Calculated properties

MgO$_{12}$Si$_{4}$Ti$_{2}$ (P1) by r²SCAN+U shifted to the HSE06 gap -> long-wavelength refractive index 1.73, high-frequency dielectric constant 2.98, index of refraction at 589 nm 1.76, Δn(λ → ∞) 0.031, refractive-index anisotropy at 589 nm 0.036, direct optical absorption onset E$_{onset}$ at 1 μm⁻¹ 2.64 eV